Task: estimate the PBEsol result for a neutral tungsten self-interstitial (W_{i}) in CMoW [No. 156] (vs. pure elements, 27 atoms/cell).
Answer: formation energy 6.94 eV

Q: What does LDA give for a two-dimensional crystal of SSeW [No. 44] (2L)?
A: The electron affinity is 4.09 eV.

Task: estimate the PW91 result for a (100)-oriented surface of ordered NiGe0.5Si0.5 [No. 4] (d_slab = 9.3 Å).
Answer: calculated band gap 0.00 eV

Task: estimate the PBE result for neutral copper at an interstitial site (Cu_{i}) in Hf3O8Sn [No. 215] (vs. pure elements, 24 atoms/cell) (remark: doubtful).
Answer: formation energy 4.90 eV

Task: estimate the PBE result for zirconium on the niobium site (Zr_{Nb}) (next to 2 As and 4 P) in AsNbPTa [No. 8] (25% Zr-doped, at a (010) biaxial strain of -0.75% (ordered structure's axes)) (remark: doubtful).
Answer: density of states within about 0.4 eV of the Fermi level 0.330 states/eV per atom

Q: What does PBEsol give for Pd3Pt5 [I4/mmm] (remark: doubtful)?
A: The density of states within about 0.4 eV of the Fermi level is 1.519 states/eV per atom.

Task: estimate the WC result for a (0001)-oriented surface of 4H-Ag [No. 194] (d_slab = 4.8 Å) (remark: doubtful).
Answer: density of states within about 0.2 eV of the Fermi level 0.301 states/eV per atom

Q: What does r2SCAN give for B substituting for C (site 1 of 2) in Si5C2Ge2Sn [R3m] (16.7% B)?
A: The lattice constant a is 3.621 Å, the lattice constant c is 46.45 Å, the mean distance from the doped site to its 4 nearest neighbours is 2.149 Å and the change in volume per atom is 0.298 %.

Task: estimate the PBEsol result for ordered Al0.5In0.5P [No. 115].
Answer: volume 22.8 Å³/atom

Task: estimate the PW91 result for a neutral H interstitial in C [Fd-3m] (54-atom cell, from the pure elements) (remark: doubtful: it includes the strain energy of another functional's geometry).
Answer: formation energy 5.43 eV

Q: What does LDA give for a sheet of Bi4AsTe4Cl [C2/m] (1 layer)?
A: The ionization potential is 5.05 eV.

Q: What does PBE+D3(BJ) give for a neutral Bi vacancy in a sheet of BiSbTe3 (20-atom cell) (remark: doubtful: the cell, or its vacuum, may be too small for this result)?
A: The work function is 4.63 eV.

Q: What does PBEsol give for LiFeP [P4/nmm]?
A: The formation energy is -0.69 eV/atom.

Q: What does PBE+D3(BJ) give for a neutral S-on-Mo antisite in TiMoS4 [P-6m2] (24-atom cell, from the pure elements)?
A: The formation energy is 5.47 eV.

Experimentally, bulk OsP2 (Pnnm) has an optical gap of 1.2 eV (ceramic, 298 K, diffuse reflectance).
Task: estimate the PBE result for a (010)-oriented surface of marcasite-type OsP2 (d_slab = 8.8 Å) (remark: doubtful: the gap is so narrow that the bands may be crossed or inverted).
Answer: calculated band gap 0.12 eV

Task: estimate the PET-OMAD-S (machine-learned potential) result for GaAl2As2Sb [Cm] (remark: without LO-TO splitting).
Answer: highest zone-center phonon 346 cm-1

Q: What does PBEsol+D3(BJ) give for the (110) surface of cubic BaCl2 [Fm-3m] (12.9 Å film)?
A: The ionization potential is 5.86 eV.

Task: estimate the PBEsol result for a (110)-oriented surface of cubic NSc (d_slab = 6.3 Å).
Answer: ionization potential 3.48 eV

Task: estimate the PBE+D3(BJ) result for a neutral selenium-on-tin antisite (Se_{Sn}) in Se4SnTa [No. 164] (vs. pure elements, 24 atoms/cell).
Answer: formation energy 1.37 eV

Q: What does PBEsol give for NaCuCl2 [P3m1]?
A: The volume is 22.7 Å³/atom.

Task: estimate the MACE-MPA-0 (machine-learned potential) result for a (001)-oriented surface of IrPt2 [No. 71] (d_slab = 16.7 Å).
Answer: surface energy 1.98 J/m2

Task: estimate the LDA result for a two-dimensional crystal of Bi2GeI2 [No. 166] (1-layer).
Answer: work function 5.02 eV

Task: estimate the PBE result for lead on the aluminum site (Pb_{Al}) (site 1 of 2) in Al2GaIn2Sb5 [No. 8] (site fraction 1/6).
Answer: lattice constant a 7.916 Å, lattice constant b 4.571 Å, lattice constant c 18.69 Å, mean distance from the doped site to its 4 nearest neighbours 3.000 Å and change in volume per atom 2.460 %

Q: What does revPBE+D3(BJ) give for ordered InSb0.75P0.25 [No. 215]?
A: The bulk modulus is 48 GPa.

Task: estimate the PBE result for CaMgScGe2 [Cmmm].
Answer: volume 22.2 Å³/atom

Task: estimate the SevenNet-l3i5 (machine-learned potential) result for neutral oxygen at an interstitial site (O_{i}) in S2Se2SnZr [No. 6] (vs. pure elements, 24 atoms/cell) (remark: doubtful: it includes the strain energy of another functional's geometry).
Answer: formation energy -1.19 eV

Task: estimate the PBE result for a sheet of W2Se3Te [C2/m] (1 layer).
Answer: electron effective mass 0.40 m_e

Task: estimate the r2SCAN result for a (11-20)-oriented surface of AsF6Rb [No. 148] (d_slab = 11.4 Å).
Answer: surface energy 0.12 J/m2

Task: estimate the PBE+D3(BJ) result for a neutral sulfur-on-antimony antisite (S_{Sb}) (3-fold site) in I2SSb2Se [No. 31] (24-atom supercell).
Answer: mean outward shift of the defect site's first shell of neighbours 0.004 Å and largest shift of a host atom 0.254 Å

Q: What does r²SCAN+rVV10 give for a (100)-oriented surface of FeB-type HfSi (d_slab = 17.2 Å) (remark: doubtful: it includes the strain energy of another functional's geometry)?
A: The surface energy is 2.83 J/m2.

Q: What does SCAN give for Co6Ge3Ni2Si [No. 6]?
A: The density of states within about 0.4 eV of the Fermi level is 0.545 states/eV per atom, the spin polarisation near the Fermi level is -19.95 % and the largest spin moment on one atom is 1.257 μB.

Q: What does PBE+D3(BJ) give for antimony on the selenium site (Sb_{Se}) (site 2 of 2) in Pt3S6Se2Sn [No. 156] (site fraction 1/6)?
A: The calculated gap between filled and empty levels is 0.000 eV.